Compound, Space group, Case, Functional, Remark, Result, measured
Mg2SiGeP4, I-4, -, PBEsol+D3(BJ), -, energy relative to the composition-weighted average of MgSiP₂ and MgGeP₂ in their I4̄2d forms -0.459 meV/atom, -
Pb₂ZrTiO₆, Amm2, -, HSEsol, -, computed E_gap 3.20 eV, -
AgCuBr2, R3m, "Hg substituting for Ag, 1 in 7", DFT (PBE), -, a 4.194 Å; c lattice constant 21.44 Å; ⟨d⟩ from the doped site to its 4 NNs 2.892 Å; per-atom volume change ΔV/V0 0.773 %, -
C54 TiGe2, Fddd, "(100) surface, 6.2 Å film", r2SCAN meta-GGA, -, WF 4.06 eV, -
Cd2Hg2S3Se, R3m, -, PBE+D3(BJ), -, computed energy of the lowest unoccupied state relative to the highest occupied state 0.000 eV, -
Rb₂Ca₂AsSb, P4mm, "Ba at the Rb position (next to 4 As, 4 Ca, 4 Rb and 2 Sb), (001)-oriented, in-plane biaxial strain of +1.5%, 1 of 8 sites doped", DFT (PBEsol), -, a 5.292 Å; c lattice constant 8.048 Å; ⟨d⟩ from the doped site to its 14 NNs 4.024 Å; per-atom volume change ΔV/V0 -0.017 %, -
Cs₄TeSe₅, Cm, -, PW91, -, CBM effective mass 0.55 m0, -
1T-HfSe₂, -, "sheet, 3-layer-thick film", PET-OMat-S+D3(BJ) (machine-learned potential), -, cleavage energy 0.44 J m⁻², -
LiAgReI₆, R3, -, r2SCAN meta-GGA, -, highest spin magnetic moment among all atomic sites 2.249 Bohr magnetons, -
CuZnCdScS₄, I4̄, -, DFT (PBEsol), -, enthalpy of formation -0.94 eV per atom, -
B2NP, P3m1, "(11-20) surface, 8.6 Å film", SCAN, -, ionisation energy 4.84 eV, -
B2 LuAu, -, "(110) surface, film 5.0 angstroms in thickness", DFT (PBE), -, WF 3.49 eV, -
theta-Al₂O₃, -, "(100) surface, film 17.2 angstroms in thickness", revPBE+D3(BJ), doubtful: it includes the strain energy of another functional's geometry, surface energy γ 1.20 J m⁻², Al2O3 (phase not stated): mean surface energy = 0.905 J/m² (face)
Sc2MnGeTe5, P3m1, "neutral Mn vacancy, 36-atom cell", rev-vdW-DF2, -, mean outward relaxation of the nearest neighbours around the defect -0.005 Å; largest host-atom relaxation distance 0.253 Å, -
KBi₂, I4₁/amd, "(001) biaxial strain, ε∥ = +3.6%", DFT (PBEsol), -, a 6.922 Å, -
Sn₂GeSiO₈, Cmmm, "neutral Sn vacancy, relative to the pure elements, supercell of 24 atoms", DFT (PBE), doubtful, ΔEf 9.17 eV, -
TaVP₂, Imm2, -, DFT (PBEsol), doubtful, density of electronic states g(E) within roughly 0.2 eV on either side of the Fermi level 0.212 states/eV per atom, -
hexagonal GaTe, -, "sheet, 3-layer-thick film", PBEsol+D3(BJ), -, ionisation energy 4.74 eV, GaTe (C2/m): ionisation energy = 4.95 eV
zinc-blende ScN, -, -, PET-OMat-S (machine-learned potential), -, enthalpy of formation -1.67 eV per atom, ScN (Fm-3m): formation enthalpy = -75 kcal/mol (298 K)
GeBi₂Te₄, -, "neutral Bi vacancy (site 1 of 2) in a sheet, 28-atom simulation cell, biaxially strained in-plane by +1%, relative to the pure elements", r2SCAN meta-GGA, doubtful: it includes the strain energy of another functional's geometry, ΔEf 1.44 eV, -
C, -, "B on a lattice site in a sheet, in-plane biaxial strain ε = +3.2%, substitution fraction 1/32", DFT (PBEsol), -, WF 5.18 eV, -
GaAlO₃, R3m, "sheet, 2-layer-thick film", PBE+D3(BJ), -, cleavage energy 0.96 J m⁻², -
TiSi, Cmmm, "(010) surface, film 22.7 angstroms in thickness", DFT (PBEsol), -, ⟨dNN⟩ 2.616 Å; extent of the slab's atomic coordinates along the surface normal 20.72 Å; min. internuclear distance 2.615 Å, -
Y₂CoAgSb₂, R3m, "(112̄0) surface, film 9.1 angstroms in thickness", DFT (PBEsol), -, EA 3.48 eV, -